Computed values

| compound | space group | case | functional | remark | result |
|---|---|---|---|---|---|
| AlP (F-43m) at 6.25% Si occupancy of the Al site (1.5×10²¹ Si atoms per cm³) | - | periodically doped with neutral impurities, r2SCAN cell parameters from before doping, excluding SOC | LAK on r²SCAN geometries | the same calculation in HSE06 missed its lab check | E_F − E_VBM 2.775 eV; electron Drude effective mass 0.528 m₀; intraband plasma frequency 1.99 eV |
| Mg1 Se8 Zn7 | F-43m, no. 216 | zinc-site tungsten, chemically ordered alloy, 4b site, 4 Se neighbors, mean bond length 2.47 Å | DD-RSH-CAM | - | E_ZPL (electron capture, initial charge +2) 1.70 eV; reorganization energy for electron capture by the q = +2 defect 0.40 eV; average phonon energy for electron capture in charge state +2 23 meV; lower limit on the Huang–Rhys factor for electron capture by a center of charge +2 17.2; classical barrier for electron capture by multiphonon emission at a center of charge +2 1.07 eV; PL peak position for radiative electron capture by the +2 charge state 1.30 eV |
| amorphous NbN with one added Mg atom | - | relaxed from the largest voids, site-averaged | r2SCAN meta-GGA | a learned potential made the glass | net atomic charge of Mg at its resting site from Bader analysis 1.68 e; QTAIM atomic volume of Mg at the equilibrium position 4.7 Å^3; atomic magnetic moment of Mg at a local energy minimum 0 Bohr magnetons; minimum interatomic distance to Mg at its resting site 2.06 Å |
| the reaction Si2H6* + Cl* → SiH3SiH2* + HCl* on Si-terminated MnP-type RhSi(011) (axes b < a < c) precovered with 8.8 Cl per nm² | - | 1.58 nm² cell | harmonic transition-state theory on optB88-vdW//rev-vdW-DF2 | the same calculation in rev-vdW-DF2 missed its lab check on clean surfaces' barriers; an adsorbed state may be short-lived; DFT didn't follow the whole path | log10 of the reverse rate constant in s⁻¹ at 300 °C, per site at unit coverages 4.0 |
| initially unpassivated cobalt (0001) surface with chlorine adsorbed to an areal density of 1.6 atoms/nm² | - | 0.63 nm² slab cell | r²SCAN+rVV10 | this method missed its lab check on level shifts | work function 5.05 eV; Φ(modified) − Φ(unmodified) -0.02 eV |
| oxygen-doped 2H-MoS2 (P63/mmc) at a doping concentration of 2.3×10²¹ cm⁻³ (6.25% of S sites) | - | bulk layered compound, periodic impurities in the neutral charge state, lattice vectors from r2SCAN+rVV10 before doping, SOC off | TASK on r²SCAN+rVV10 geometries | not checked against measurements | host-core-aligned shift of the valence band maximum (VBM) with doping 0.079 eV; unfolded spectral weight of the valence band maximum 92 %; O character of the VBM 5.3 %; E_C(doped) − E_C(undoped) with the host cores aligned 0.077 eV; Bloch spectral weight of the CB edge 94 %; atom-projected weight of O at the conduction band edge E_C 1.4 % |
| sp²-bonded amorphous BN with a single Y interstitial | - | q = +1 e, Fermi level in mid-gap, arithmetic mean over the global-minimum sites of the cells | DD-PBE0 on r²SCAN geometries | not checked against measurements; the glass is a bond-switching model; the glass settled further in some cells | insertion energy relative to an isolated Y atom -6.26 eV |
| solid Ir(C12H15Si)(cod) (C12H15Si has SMILES C[Si](C)(C)[c-]1ccc2ccccc21) | - | molecular crystal, space group Pbca, 8 formula units per primitive cell, hypothetical packing copied from the Co analogue | r²SCAN+rVV10//rev-vdW-DF2 | the same calculation in rev-vdW-DF2 missed its lab check on differences between like compounds | sublimation energy excluding zero-point and thermal contributions 132.8 kJ/mol; estimated sublimation enthalpy ΔH_sub at 298 K (static ΔE_sub − 2RT) 127.8 kJ/mol |
| bare Ti(0001) | - | ordered monolayer of the amine C6H7N (R-NH2 → RNH2*, R = phenyl), 3.37 molecules per nm², 1 per cell | optB88-vdW on rev-vdW-DF2 geometries | not checked against measurements; r2SCAN+rVV10's magnetism here may be an artefact; a ring has leant over, and binds through its carbons; without spin, though the layer may be magnetic | monolayer formation energy per molecule from the uncoated substrate and the vapor (negative values favorable) -2.96 eV |
| rutile tin dioxide | P4_2/mnm, no. 136 | defect pair of a vacancy on the tin sublattice and tin-site tantalum, charge -2, spin 1/2, about C1 symmetry, nucleus: Sn with 6 O at 2.06 to 2.08 Å, 3.57 Å from the atom with the most spin | HSE06 hybrid DFT | the isotropic part lacks core polarization | Fermi contact term of the ¹¹⁹Sn hyperfine interaction 22.7 MHz; A_dip(¹¹⁹Sn) (A∥ = A_iso + 2A_dip) -0.83 MHz |
| decomposition of adsorbed SiH2Cl2 to adsorbed SiHCl2 and adsorbed H on silicon-terminated C54 TiSi2(111) with 5.9 preadsorbed iodine atoms per square nanometer | - | slab cell with a surface area of 1.36 nm² | RPBE//rev-vdW-DF2 | the layer has a lower arrangement that the search missed; the surface itself rearranges; counts from the reactant's rearranged layer; the top may be too high, as its layer is in a higher form than the reactant's | E_TS relative to the gas-phase reactant 1.80 eV |
| α-alumina | - | defect pair of aluminum-site lanthanum and aluminum-site gallium, charge -1, spin 1/2, about C1 symmetry, nucleus: Ga with 5 O at 1.98 to 2.26 Å, part of the defect and with the most spin | HSE06 hybrid DFT | this charge is never the stable one | ⁶⁹Ga quadrupole coupling constant -18.0 MHz; η 0.61; net unpaired spin inside the atomic Voronoi polyhedron 0.449 electrons; l = 0 projected spin population in the atom's PAW sphere 0.407 electrons; net p-electron spin within the atom's projector augmented-wave sphere 0.020 electrons; d-orbital spin population in the atom's PAW sphere 0.001 electrons |
| H2 adsorbed on Rh(111) precovered with 7.9 NH per nm² | - | 1.01 nm² cell | r²SCAN+rVV10//rev-vdW-DF2 | the slab's lower magnetic state isn't used; a rough estimate, and no saddle | E_pen through the adlayer (relative to the gas phase) 0.15 eV |
| α-cristobalite SiO2(101) surface with a single-silanol density of 4.9 nm⁻² | - | reaction O-Zr(NEtMe)3* + O3 → O-Zr(NEtMe)2(NMeCHMe-OOOH)* (oxidant's insertion; following O-H* + Zr(NEtMe)4 → O-Zr(NEtMe)3* + HNEtMe; the grafted Zr is bonded to one O and one OH of the surface), in-plane supercell area 1.63 nm² | HSE06-D3(BJ)//r²SCAN+rVV10 | not checked against measurements; an electron probably moves on adsorption; its electronic state is in doubt; the surface has already gained unpaired spins | precursor-state adsorption energy before reaction (negative = bound) -1.35 eV |
| Zr–N bond cleavage in ZrF3-NH2 (a cluster model of an oxidized zirconium nitride surface) by HCl in aqueous solution | - | 3 extra explicit H2O, [preassociated etchant] = 1 M, via initial coordination of the entering group to the metal | r²SCAN-D4/SMD//B3LYP-D4 | this method missed its lab check; the metal has fewer neighbors than in many solids, so may react far more easily than its film; the metal may hold too few waters; ωB97M-V's barriers on metals are below measured ones | activation free energy at 25 °C (largest rise from the reactants or any earlier minimum) 46.7 kJ/mol; log₁₀(k_TST/s⁻¹) per bond (25 °C, [preassociated etchant] = 1 M) 4.6 |
| amorphous In-Ga-Zn-O (In:Ga:Zn = 1:3:6) | - | O atom (bonded to 1 Ga and 2 Zn at 1.82 to 1.94 Å), no defects, quench #7 | r²SCAN with semicore states | such values missed their lab check; a learned potential made the glass; the sign means little, as η is near 1 | electric quadrupole coupling constant C_Q of the O-17 nucleus -3.06 MHz |
| F diffusion along the Σ5 (001) twist grain boundary in bcc W | - | - | DFT (PBEsol) | the same calculation in r2SCAN missed its lab check | substitutional F energy relative to the most stable F site there 0.54 eV; relative energy of interstitial F, referenced to the most stable F state there 0.00 eV |
| copper dialuminide (CuAl2) | I4/mcm, no. 140 | free-standing (110) nanofilm (thickness 3.11 nm), 29-layer slab, Al-terminated on both sides, outermost Al–Al interlayer spacing 1.35 Å before relaxation, ordered H adlayer on the top surface at 4.9 atoms/nm², transport along [1-1-1] at 300 K | PBEsol on rescaled r²SCAN geometries | not checked against measurements | ballistic conductance per unit width for a Fermi level shift of -0.2 eV 28.3 G₀/nm; ballistic conductance per unit width for a Fermi level shift of -0.1 eV 28.9 G₀/nm; ballistic conductance per unit width for a Fermi level shift of +0.1 eV 26.7 G₀/nm; ballistic conductance per unit width for a Fermi level shift of +0.2 eV 26.6 G₀/nm |
| single Ge adatom on the Ta(100) surface | - | - | DFT (PBEsol) | the same calculation in r2SCAN+rVV10 missed its lab check on barriers | activation energy for adatom hopping along the easiest direction 2.074 eV; energy barrier for the exchange mechanism with a surface atom 2.373 eV |
| rhombohedral yttrium oxyfluoride | - | yttrium-site nickel | r2SCAN meta-GGA | this charge state isn't settled | closest nickel–oxygen distance, charge state +3 1.84 Å; off-center distance of the Ni dopant, charge state +3 0.63 Å |
| CH3NCH2 adsorbed on Si-terminated Mo3Si(110) with 11.8 × 10¹⁴ atoms/cm² of predeposited Si | - | slab cell with a surface area of 1.35 nm² | r²SCAN+rVV10//rev-vdW-DF2 | the same calculation in rev-vdW-DF2 missed its lab check on clean surfaces | surface binding energy of the adsorbate, E_b (negative if bound) -2.21 eV; shift in adsorption energy vs. the clean surface (positive if weaker) -0.47 eV |
| cobalt monosilicide (CoSi) | P2_13, no. 198 | free-standing (100) nanofilm (thickness 3.07 nm), 56 atomic layers thick, both Co/Si surface layers 1.32 Å above the subsurface Co/Si layer as cut | PBEsol on rescaled r²SCAN geometries | functionals differ widely on its moments | electronic density of states at the Fermi energy, N(E_F) 0.317 states/(eV atom) |
| clean copper (110) surface | - | ordered monolayer of the carboxylic acid C19H38O2 (R-COOH → RCOO* + ½ H2, R = octadecyl), areal density 4.46 nm⁻², 2-molecule supercell | rev-vdW-DF2 | - | total number of gauche linkages in the tails 0 per cell; mean number of surface anchoring bonds 2 per molecule; average O–Cu bond length (molecule–surface) 1.94 Å |
| aqueous conversion of [WO2(C2H2O3)(OH)2]²⁻ (distorted octahedral, singlet, ligand bound by 1 alcohol O and 1 carboxyl O) to [WO3(C2H2O3)(H2O)]²⁻ (octahedral, singlet, ligand bound by 1 alcohol O and 1 carboxyl O) | - | balanced by liquid water; ligand, in any protonation state: glycolate | LC-ωPBE-D3(BJ)/SMD//B3LYP-D4 with no outer waters | not checked against measurements | standard ΔG at 25 °C 9.5 kJ/mol |